[r²SCAN] SrAgAu2Al2 (P-3m1, trigonal): N_4d(EF) of Sr in states/(eV·Sr atom) = 0.28, N_4d(EF) of Ag in states/(eV·Ag atom) = 0.049, N_5d(EF) of Au in states/(eV·Au atom) = 0.067, N_3p(EF) of Al in states/(eV·Al atom) = 0.36